Simulation summary

crystal & space group & method & result \\
\hline
C₂₀H₂₈S₄ & P1̄ & r2SCAN+rVV10 & electron effective mass at 19° from the normal to the ac plane 0.78 m₀; m_e* at 19° from a 1.9 m₀ \\
K2ReS4 & P21/m & r2SCAN+rVV10 & D(E_F) with spin-orbit interaction 0.41 per eV per atom \\
ScAgSn & P6₃mc & r2SCAN & scandium electric field gradient (V_zz) -0.94 ×10²¹ V/m²; Sc quadrupolar asymmetry parameter η_Q 0.00; modulus of the scandium nuclear quadrupole coupling e²Qq/h 4.98 MHz; highest Sc NQR frequency 1.07 MHz; silver electric field gradient (V_zz) 0.74 ×10²¹ V/m²; Ag quadrupolar asymmetry parameter η_Q 0.00 \\
C₃H₈Cl₅N₂NaO₂Os & P1̄ & r2SCAN+rVV10 & avg. Bader charge (Cl) -0.53 e \\